Computed values

| Formula | Functional | Result |
|---|---|---|
| ζ-Fe2N-type W2C(010)/rosiaite-type PbSb2O6(10-11) interface | r²SCAN+rVV10 | smallest cross-interface atomic separation 1.92 angstrom; interface dipole potential -0.196 eV |
| NaCl-type InTe(100)/orthorhombic Pd3S(001) interface, coincidence cell 2 | r²SCAN+rVV10 | smallest cross-interface atomic separation 2.60 angstrom; work function of the film minus that of the substrate 0.221 eV |
| hexagonal Dy(10-11)/β-Zr2N2S(10-10) interface, coincidence cell 2 | r²SCAN+rVV10 | smallest cross-interface atomic separation 2.20 angstrom; interface dipole potential -1.04 eV |
| hexagonal Zn(0001)/monoclinic AlGa3N4(010) [wurtzite (11-20)] interface | r²SCAN+rVV10 | smallest cross-interface atomic separation 1.93 angstrom; interface dipole potential -0.178 eV |
| A15 W(110)/sillenite-type Bi12GeO20(110) interface | r²SCAN+rVV10 | smallest cross-interface atomic separation 1.84 angstrom; interface dipole potential 1.00 eV |
| rhombohedral perovskite CsGeI3(11-20)/cubic C(110) interface | r²SCAN+rVV10 | smallest cross-interface atomic separation 2.08 angstrom |
| cubic LaH2(110)/ReO3-type UO3(110) interface | r²SCAN+rVV10 | smallest cross-interface atomic separation 2.15 angstrom; interface dipole potential -3.55 eV |
| hexagonal Ti2AlC(0001)/rhombohedral AlF3(0001) interface | r²SCAN+rVV10 | smallest cross-interface atomic separation 2.11 angstrom; interface dipole potential -1.34 eV |
| cubic ScPd3(100)/rhombohedral NaHoS2(10-14) interface | r²SCAN+rVV10 | smallest cross-interface atomic separation 2.56 angstrom; interface dipole potential 0.779 eV |
| tetragonal FePt(100)/tetragonal MoO2(100) interface | r²SCAN+rVV10 | smallest cross-interface atomic separation 1.82 angstrom; work function of the film minus that of the substrate -2.36 eV |
| tetragonal WB(001)/cubic SrZrO3(100) interface | r²SCAN+rVV10 | smallest cross-interface atomic separation 2.10 angstrom; interface dipole potential 1.44 eV |
| P6/mmm HfB2(10-11) on P-3m1 SrMg2As2(0001), fit 2 | r²SCAN+rVV10 | smallest cross-interface atomic separation 2.23 angstrom; interface dipole potential 1.43 eV |
| tetragonal Ni2B(101)/monoclinic LuNbO4(110) interface, coincidence cell 2 | r²SCAN+rVV10 | smallest cross-interface atomic separation 1.91 angstrom; interface dipole potential 1.63 eV |
| Fd-3m SrPd2(110) on F-43m GaP(110) | r²SCAN+rVV10 | smallest cross-interface atomic separation 2.32 angstrom; interface dipole potential -1.03 eV |
| NaCl-type InTe(100)/hexagonal BaAgP(10-10) interface | r²SCAN+rVV10 | smallest cross-interface atomic separation 2.85 angstrom; interface dipole potential 0.742 eV |
| Fm-3m Rh(100) on Cmce Ba2PdF6(100) | r²SCAN+rVV10 | smallest cross-interface atomic separation 2.09 angstrom; interface dipole potential 0.394 eV |
| P63/mmc Zr(10-10) on Pnna GeAsSe(001) | r²SCAN+rVV10 | smallest cross-interface atomic separation 2.61 angstrom; interface dipole potential -0.967 eV |
| Fm-3m NaF(100) on Fd-3m Si(111), fit 3 | r²SCAN+rVV10 | smallest cross-interface atomic separation 1.74 angstrom |
| cubic Nb3Pt(110)/monoclinic ZrS3(001) interface | r²SCAN+rVV10 | smallest cross-interface atomic separation 2.38 angstrom; interface dipole potential -0.887 eV |
| hexagonal Ru(0001)/rhombohedral FeBO3(0001) interface | r²SCAN+rVV10 | smallest cross-interface atomic separation 2.05 angstrom; interface dipole potential -1.12 eV |
| MgCu2-type ScNi2(111)/trigonal GaPO4(0001) interface | r²SCAN+rVV10 | smallest cross-interface atomic separation 2.07 angstrom; interface dipole potential -2.56 eV |
| cubic YZn(100)/cubic BaTe(100) interface | r²SCAN+rVV10 | smallest cross-interface atomic separation 3.45 angstrom; interface dipole potential 0.640 eV |
| cubic InP(100)/monoclinic Ba2ZnO3(001) interface, coincidence cell 2 | r²SCAN+rVV10 | smallest cross-interface atomic separation 1.66 angstrom |
| orthorhombic NiSi(001)/B3 AlSb(110) interface | r²SCAN+rVV10 | smallest cross-interface atomic separation 2.30 angstrom; interface dipole potential 0.237 eV |
| trigonal Ni2In3(01-11)/orthorhombic Zn2SnO4(100) [spinel (110)] interface | r²SCAN+rVV10 | smallest cross-interface atomic separation 2.02 angstrom; interface dipole potential -0.244 eV |
| rhombohedral PdCoO2(0001)/trigonal GeO2(01-11) interface, coincidence cell 3 | r²SCAN+rVV10 | smallest cross-interface atomic separation 2.02 angstrom |
| orthorhombic Nb2B3(010)/cubic BaF2(110) interface | r²SCAN+rVV10 | smallest cross-interface atomic separation 2.14 angstrom; interface dipole potential 3.14 eV |
| hexagonal VP(10-10)/hexagonal LiO(10-12) interface | r²SCAN+rVV10 | smallest cross-interface atomic separation 1.59 angstrom; interface dipole potential 2.00 eV |
| R-3m PtCoO2(01-12) on Fd-3m C(110) | r²SCAN+rVV10 | smallest cross-interface atomic separation 1.39 angstrom |
| α-Ti3AlC2(0001)/tetragonal InGaP2(100) [zincblende (110)] interface, coincidence cell 2 | r²SCAN+rVV10 | smallest cross-interface atomic separation 2.41 angstrom; interface dipole potential 0.0780 eV |
| hexagonal Dy(10-11)/zinc-blende BN(110) interface | r²SCAN+rVV10 | smallest cross-interface atomic separation 2.31 angstrom; interface dipole potential -1.51 eV |
| hexagonal C(0001)/hexagonal GaN(0001)A interface | r²SCAN+rVV10 | smallest cross-interface atomic separation 1.51 angstrom |